{"formula": "La3Mg4Sn4", "sg": "Immm", "xc": "DFT-r2SCAN", "energy of formation [eV/atom]": -0.63}
{"formula": "Mg3MoN4", "sg": "Pmn21", "xc": "DFT-r2SCAN", "electronic permittivity by r2SCAN": 4.88}